{"formula": "RuO2(101)/PbZr0.5Ti0.5O3(001)/RuO2(101) capacitor (P4mm film, O-terminated electrodes) under short-circuit conditions", "case": "11 cation planes thick, ending in (Zr,Ti)O2, ordered alloy, rutile RuO2 strained to fit the film, abrupt single-domain model, at the interface that the polarization points away from", "xc": "r2SCAN+rVV10", "remark": "not checked against measurements; the electrode is strained by up to 5.5%; an electrode reconstructed; the film reconstructed here", "interfacial O–Ru contact density (O in the film, Ru in the electrode) [per nm²]": 8.4, "min. contact length (film O to electrode Ru) [Å]": 1.83, "mean contact distance between the film's oxygen and the electrode's ruthenium atoms [Å]": 2.06, "interfacial Ti–O contact density (Ti in the film, O in the electrode) [per nm²]": 2.1, "min. contact length (film Ti to electrode O) [Å]": 1.96, "mean contact distance between the film's titanium and the electrode's oxygen atoms [Å]": 2.10}
{"formula": "(001)-oriented polar orthorhombic Hf0.5Zr0.5O2 (space group Pca2_1) between short-circuited oxygen-terminated RuO2(100) electrodes", "case": "8 cation planes thick, ordered alloy, rutile RuO2 strained to fit the film, abrupt single-domain model, polarization counted from cubic fluorite, with 1/2 O removed and 1/2 F added for each outermost cation at its top interface, polarized toward the top interface, at the interface that the polarization points toward", "xc": "r2SCAN+rVV10", "remark": "not checked against measurements; an electrode reconstructed; the film reconstructed here", "interfacial O–Ru contact density (O in the film, Ru in the electrode) [per nm²]": 3.8, "min. contact length (film O to electrode Ru) [Å]": 2.01, "mean contact distance between the film's oxygen and the electrode's ruthenium atoms [Å]": 2.07, "interfacial Zr–O contact density (Zr in the film, O in the electrode) [per nm²]": 7.6, "min. contact length (film Zr to electrode O) [Å]": 2.03, "mean contact distance between the film's zirconium and the electrode's oxygen atoms [Å]": 2.16}